Simulation summary

crystal & system & functional & isotropic component of the boron-11 hyperfine interaction [MHz] & A$_{dip}$(¹¹B) (A∥ = A$_{iso}$ + 2A_dip) [MHz] & boron-11 quadrupole coupling constant (QCC) [MHz] & Voronoi spin population of the atom [electrons] \\
\hline
zinc-blende boron nitride & cobalt substitutional on boron (Co$_\text{B}$), charge +1, spin 1/2, about Cs symmetry, nucleus: B with 4 N at 1.55 to 1.56 Å, 2.65 Å from the atom with the most spin, mean of 2 alike & DD-PBE0 on HSE06 geometries & 6.41 & 1.34 & 0.40 & 0.007 \\